Calculated properties

According to r2SCAN, Ru substituting for Co in CoPd5 (R32) (1 in 4) has a substitution energy E_sub of 0.46 eV. According to HSE06, Ir(Co) in orthorhombic Hf2CoGe2 (Cmmm, No. 65) (1 out of 6) (remark: doubtful: it includes the strain energy of another functional's geometry) has a substitution energy E_sub of -1.85 eV. At the r2SCAN+rVV10+SOC level, Li(Mg) (site 1 of 3) in monoclinic Mg3Cd3S4Te2 (Cm, No. 8) (1 out of 9) (remark: doubtful: it includes the strain energy of another functional's geometry) shows a substitution energy E_sub of 0.85 eV. At the PET-MAD-S 1.6 (machine-learned potential) level, Zr(Ti) (next to 6 N) in rhombohedral Ti5Al2CN2 (R-3m, No. 166) (1 out of 20) shows a substitution energy E_sub of 0.58 eV.